Computed values

EAM (force field) run on FePtPd3Ni3 (#25) finished: minimum optical phonon frequency ω_min at the Γ point (imaginary modes negative) = 100.1 cm^-1
r2SCAN meta-GGA run on Al6Ge5 (R-3c) finished: directional harmonic mean hole mass ⟨1/mh*⟩⁻¹ = 0.312 m₀, Voigt–Reuss–Hill shear modulus = 50.12 GPa, isotropic Young's modulus in the Voigt–Reuss–Hill (VRH) scheme = 123.0 GPa, C11 = 141.2 GPa, C12 = 38.79 GPa
DFT (PBEsol) run on ScIrCoGe (F-43m), at 20 GPa finished: net magnetization = 0.25 μB per atom
SOGGA run on PdTaF6 (#225) finished: V/N = 19.3 Å³/atom
DFT (PBEsol) run on Rh4Cu3Ag2 (#44) finished: V/N = 13.6 Å³/atom
BLYP run on PbGe3O8 (C2/m), +0.8% uniaxial strain along [010] (remark: doubtful: the gap is so narrow that the bands may be crossed or inverted) finished: calculated Eg = 0.09 eV
DFT-LDA run on AlSe2 (P-3m1) finished: DOS near EF (about ±0.2 eV) = 0.660 states/eV per atom, mean carrier speed at the Fermi energy = 5.313 10⁵ m/s
DFT-LDA run on CsCdBiBr6 (P312) finished: electron effective mass m* = 0.88 m₀
r2SCAN meta-GGA run on cubic BaTiO3 (Pm-3m), at 12 GPa finished: electron effective mass m* = 0.60 m₀; vs expt.: BaTiO3 (phase not stated) at ambient pressure: electron mass 10 m_e (smallest effective mass, slightly oxygen-deficient)
MACE-MPA-0 (machine-learned potential) run on Ca2BiSbO6 (#148) finished: C44 = 55.50 GPa, isotropic Poisson ratio (VRH) = 0.294, isotropic aggregate VP = 5.812 km s⁻¹, transverse sound velocity vt of the polycrystalline aggregate = 3.139 km s⁻¹, ΘD (elastic) = 427.7 K
SevenNet-0 (machine-learned potential) run on FeCo2Ni (#119), -1.6% (001) biaxial strain finished: strain energy = 2.343 meV atom⁻¹, mean in-plane stress (negative in compression) = -2.247 GPa
HSE06 hybrid DFT run on Ca4FeNi2C5 (#12), -1.5% (001) biaxial strain (remark: not the ground state) finished: calculated Eg = 0.00 eV
AM05 run on LiBrF6 (#166) finished: minimum optical phonon frequency ω_min at the Γ point (imaginary modes negative) = -107.0 cm^-1
MACE-MPA-0 (machine-learned potential) run on CaHfPb2O6 (#99) finished: minimum optical phonon frequency ω_min at the Γ point (imaginary modes negative) = -72.20 cm^-1
DFT (PBEsol) run on CdZnS2 (P-4m2), +1.6% biaxial strain in the (110) plane (remark: doubtful) finished: ε∞ (isotropic average) = 6.318, isotropically averaged refractive index n(λ → ∞) = 2.514
rev-vdW-DF2 run on CF5NS2 (#2), +2% (100) biaxial strain (remark: doubtful) finished: electron effective mass m* = 2.77 m₀
DFT (PBEsol) run on MgSc2ZrO6 (R3) finished: calculated Eg = 4.35 eV
r2SCAN meta-GGA run on KBaP (#216) finished: isotropic Poisson ratio (VRH) = 0.295, isotropic aggregate VP = 3.710 km s⁻¹, transverse sound velocity vt of the polycrystalline aggregate = 2.000 km s⁻¹, ΘD (elastic) = 199.2 K
HSE06 hybrid DFT run on B19 WIr (#51), +2.4% [001] uniaxial strain, lateral dimensions fixed (remark: doubtful) finished: mean carrier speed at the Fermi energy = 6.220 10⁵ m/s
r2SCAN meta-GGA run on TaPt2Pd (Pmmn), +1.6% biaxial strain in the (001) plane, other dimensions held finished: calculated Eg = 0.00 eV
r2SCAN meta-GGA run on PtAuO2 (#10) finished: DOS near EF (about ±0.2 eV) = 0.348 states/eV per atom
DFT (PBEsol) run on γ-lithium phosphate, +3% equibiaxial strain in (010), other strain components zero finished: minimum optical phonon frequency ω_min at the Γ point (imaginary modes negative) = 88.52 cm^-1
LAK run on TiNi2Al (Fm-3m), +1.6% biaxial strain in the (001) plane, other dimensions held finished: DOS near EF (about ±0.2 eV) = 0.848 states/eV per atom, mean carrier speed at the Fermi energy = 3.010 10⁵ m/s, strain energy = 7.763 meV atom⁻¹, mean in-plane stress (negative in compression) = 5.413 GPa
Stillinger-Weber (force field) run on Hg3ZnSe3Te (Pm) finished: V/N = 28.1 Å³/atom